monoclinic Li$_{3}$FeSiO$_{5}$ [C2, monoclinic]
functional: PBE+U
crystal density: 3.64 g/cc

cubic Cs$_{2}$KP [F$\bar{4}$3m, cubic]
functional: r²SCAN+rVV10
crystal density: 3.82 g/cc
ΔE vs. competing phases: 35 meV per atom
cohesive energy per atom: 1.84 eV per atom